DFT results

crystal & space group & system & functional & remark & result \\
\hline
AgGaSn & Fmmm, orthorhombic & keeping the CuGaSn lattice & DFT (r2SCAN) & - & nearest-neighbor distance averaged over all atoms 2.673 Å; mean bond length between the Ag site and its 10 nearest neighbours 2.742 Å \\
CsSSeY & R3m, rhombohedral & - & DFT (PBEsol) & - & elastic stiffness c33 86.04 GPa; elastic stiffness c44 21.25 GPa; Poisson's ratio ν$_{H}$ in the Hill approximation 0.263; longitudinal acoustic velocity (polycrystalline average) 3.954 km s⁻¹; S-wave velocity of the polycrystalline material 2.244 km s⁻¹; θ$_{D}$ from the mean sound velocity 239.9 K \\
AlI$_{4}$LiNa$_{2}$ & I4/mmm, tetragonal & - & PET-OMat-S (machine-learned potential) & without LO-TO splitting & highest-frequency Γ mode without LO–TO splitting 195 cm^-1 \\
AlInO$_{6}$Sc$_{2}$ & P2$_{1}$/c, monoclinic & - & hybrid DFT (HSE06) & - & calculated VBM–CBM gap 5.98 eV \\
Cd2Si2PSb3 & C2 & - & SG4 & - & θ$_{D}$ from the mean sound velocity 243.9 K \\
Ca$_{4}$ClPTe$_{2}$ & I4/mmm, tetragonal & - & DFT (r2SCAN) & doubtful & conduction-band effective mass 0.38 m_e \\
W3MoS4Te4 & P3m1 & -3% biaxial strain in the (0001) plane & PBEsol+DMFT & - & maximum PM-phase persistent d-shell moment 0.073 Bohr magnetons; maximum equal-time d-shell moment 1.753 Bohr magnetons \\
EuFLiS & P4/nmm, tetragonal & - & HSE12s & - & volume per atom 17.4 Å³ per atom \\